According to r2SCAN meta-GGA, the Mg-Ir-Cu compound Mg3Ir2Cu (space group Cmmm, no. 65) has an elastic modulus c44 of 98.5 GPa, an elastic modulus c55 of 97.4 GPa and an elastic modulus c66 of 32.8 GPa. At the r2SCAN+rVV10 level, C4N4S3 (space group Pbcn) shows an energy spacing of the two uppermost valence bands of 0.00 eV.